DFT results

Within DFT (r2SCAN), monoclinic Bi2TaNbO8 (bismuth tantalum niobium oxide) (space group P2, No. 3) is found to have a volume of 13 Å³ per atom. Within GFN1-xTB (tight binding), tetragonal intermetallic WPt8 (space group I4/mmm, No. 139) is found to have an elastic constant C44 of 37.72 GPa, a Poisson's ratio (Hill average) of 0.434, a longitudinal speed of sound in a polycrystal of 3.437 km/s, a transverse speed of sound in a polycrystal of 1.175 km/s and an elastic Debye temperature of 154.2 K. monoclinic NbTi3C2 (niobium titanium carbide) (space group Pm, No. 6) was studied in PET-OMat-S (machine-learned potential) (remark: without LO-TO splitting), where its highest zone-center phonon equals 681 cm⁻¹. Within DFT (r2SCAN), TiAgCu (space group I4mm) is found to have a lowest optical phonon at the zone centre (negative if imaginary) of 168.5 cm⁻¹. cubic Ni4InGe3 (nickel indium germanide) (space group Im-3m, No. 229) was studied in PET-OMat-S (machine-learned potential) (remark: without LO-TO splitting), where its highest zone-center phonon equals 229 cm⁻¹. Within rVV10, GdHAt2 (space group P63/mmc) (on the lattice of LuHAt2) is found to have a mean distance to the nearest neighbour of 2.785 Å and a mean distance from the Gd site to its 3 nearest neighbours of 2.321 Å. rhombohedral tantalum(IV) selenide (TaSe2) (space group R-3m, No. 166) (under biaxial strain of +3% in the (0001) plane) was studied in revTPSS, where its density of states within about 0.2 eV of the Fermi level equals 0.637 states/eV per atom and its mean Fermi velocity equals 4.368 10⁵ m/s. Within DFT (r2SCAN), rhombohedral Mg3ZnSi2O8 (space group R-3m, No. 166) is found to have a volume of 9 Å³ per atom. Within DFT (PBEsol), monoclinic CsRbHfBr4I2 (space group Cm, No. 8) is found to have a transverse speed of sound in a polycrystal of 0.878 km/s and an elastic Debye temperature of 88.06 K. orthorhombic MgScInSi (magnesium scandium indium silicide) (space group Pmmm, No. 47) was studied in PET-OMat-S (machine-learned potential), where its bulk modulus equals 65 GPa. MoP (space group P-6m2) was studied in DFT (r2SCAN), where its density of states within about 0.4 eV of the Fermi level equals 0.392 states/eV per atom, its shear modulus (Hill average) equals 145.2 GPa, its Young's modulus (Hill average) equals 359.8 GPa, its elastic constant C11 equals 364.4 GPa, its elastic constant C12 equals 124.9 GPa and its elastic constant C13 equals 151.9 GPa. trigonal In6P3NSb2 (space group P3m1, No. 156) was studied in r²SCAN+rVV10, where its density of states within about 0.4 eV of the Fermi level equals 0.095 states/eV per atom. orthorhombic SiSSe (space group Ima2, No. 46) (under biaxial strain of +1% in the (010) plane) was studied in rVV10 (remark: doubtful: it relaxed to a cell whose proportions differ from the given one's by over 8%), where its volume equals 27 Å³ per atom. Ga2InNSb2 (space group Cm) was studied in r²SCAN+SOC, where its density of states within about 0.4 eV of the Fermi level equals 0.067 states/eV per atom. Within TM, orthorhombic MgCd3F8 (magnesium cadmium fluoride) (space group Immm, No. 71) is found to have a volume of 14 Å³ per atom. Within hybrid DFT (HSE06), rhombohedral Na2MnSnBr6 (sodium manganese tin bromide) (space group R3, No. 146) is found to have a largest spin moment on one atom of 4.666 μB. orthorhombic Ga3AlP2Sb2 (space group Amm2, No. 38) was studied in DFT (PBEsol), where its lowest optical phonon at the zone centre (negative if imaginary) equals 43.16 cm⁻¹, its mean lattice thermal conductivity at 300 K equals 20.06 W/(m K) and its mean lattice thermal conductivity at 300 K with a single isotope of each element equals 20.56 W/(m K). tetragonal intermetallic Ti5GaAl4 (space group P4/mmm, No. 123) was studied in DFT-LDA, where its theoretical band gap equals 0.0 eV. orthorhombic intermetallic Zr4AuCu (space group Cmmm, No. 65) was studied in MACE-MPA-0 (machine-learned potential) (remark: without LO-TO splitting), where its highest zone-center phonon equals 200 cm⁻¹. Within DFT (r2SCAN), trigonal AlSiP (space group P3m1, No. 156) is found to have a volume of 20 Å³ per atom. tetragonal CaCuPtSi2 (calcium copper platinum silicide) (space group I-4m2, No. 119) (ε_biax = +2.4% in the (001) plane, all other strains zero) was studied in PET-OMAD-S (machine-learned potential), where its lowest optical phonon at the zone centre (negative if imaginary) equals 74.65 cm⁻¹. trigonal YAgSeS (space group P3m1, No. 156) (under biaxial strain of -1% in the (0001) plane) was studied in CHGNet 0.3.0 (machine-learned potential), where its energy relative to the unstrained cell equals 0.612 meV/atom and its mean in-plane stress, positive in tension equals -0.399 GPa. hexagonal Zr3NiAgCuAl3 (space group P-6, No. 174) was studied in DFT (PBEsol) (remark: doubtful), where its resistivity from phonons at 300 K (in the basal plane) equals 185.1 μΩ cm, its resistivity from phonons at 300 K (along c) equals 53.32 μΩ cm, its electron-phonon coupling constant λ equals 0.414 and its electrons' mean free path at 300 K equals 3.270 nm. MgPbCdCuTe4 (space group P2/m) was studied in MACE-MPA-0 (machine-learned potential), where its bulk modulus equals 34 GPa. Within DFT (r2SCAN), tetragonal intermetallic W5Fe (space group P4/mmm, No. 123) is found to have a magnetic moment of 0.4 μB per atom. trigonal SrInO6I (space group P312, No. 149) (using the RaInO6I cell parameters) was studied in B3LYP, where its lowest optical phonon at the zone centre (negative if imaginary) equals 62.45 cm⁻¹. In experiments on TlO3Cl (phase not stated), the formation enthalpy is -134 kJ/mol (298 K). rhombohedral TlO3Cl (space group R3m, No. 160) was studied in DFT-LDA, where its formation energy equals -0.6 eV per atom. Within r²SCAN+rVV10, HfZrSe3Te (space group P3m1) (+1% biaxial strain in the (0001) plane) is found to have a strain normal to the (0001) plane of -0.477 %. monoclinic TaPt2Se4STe (space group Cm, No. 8) was studied in DFT-LDA (remark: doubtful: it includes the strain energy of another functional's geometry), where its energy of mixing from TaPt2Se5Te and TaPt2S5Te in the Cm structure equals 1.552 meV/atom. Within hybrid DFT (HSE06), triclinic InPS2Se2 (space group P1, No. 1) is found to have a volume of 27 Å³ per atom. orthorhombic intermetallic MnCoRhSn (space group Pmmm, No. 47) was studied in DFT (PBEsol), where its formation energy equals -0.2 eV per atom. Within hybrid DFT (HSE06), MgHgSiGeP4 (space group I-4) is found to have a highest zone-centre vibration of the computed cell of 480.6 cm⁻¹ and an energy of mixing from MgHgSi2P4 and MgHgGe2P4 in the I-4 structure of -0.113 meV/atom.